First-principles data

Calculations on C_i in AlN (charge +4, C3v symmetry, local vibrational mode: the highest of 2, 2-fold degenerate) with RPBE at r2SCAN's lattice yield a harmonic wavenumber of 1212 cm-1.

Calculations on the aqueous cleavage of the Ti-N bond of Ti(OOH)(OH)2-NHTi(OH)3 (a cluster model of titanium nitride in peroxide) by HF (3 further explicit waters, etchant at 1 mol/L, a path on which the metal first binds the new group) with ωB97M-V/SMD//B3LYP-D4 (remark: this method missed its lab check; includes the metal's uptake of water; the metal may hold too few waters; forms with a further bridge, which can be much lower, were left out) yield a Gibbs energy of the reactant complex relative to the separated reactants (25 °C) of 9.8 kJ/mol, a Gibbs energy of the first transition state relative to the separated reactants (Ti-F forms and H transfer, 25 °C) of 17.3 kJ/mol, a Gibbs energy of the intermediate relative to the separated reactants (with the bond whole and a new group other than water on the metal, 25 °C) of -39.0 kJ/mol, a Gibbs energy of the second transition state relative to the separated reactants (Ti-N breaks, 25 °C) of -5.8 kJ/mol and a Gibbs energy of the product complex relative to the separated reactants (25 °C) of -72.1 kJ/mol.